First-principles data

- Pb2HfZrO6 (space group R3m): SevenNet-l3i5+D3(BJ) (machine-learned potential) bulk modulus B_0 129 GPa
- GeSiS2Se2 (space group C2, #5): PET-OMat-S (machine-learned potential) (remark: doubtful: it relaxed to a cell whose proportions differ from the given one's by over 8%) bulk modulus B_0 17 GPa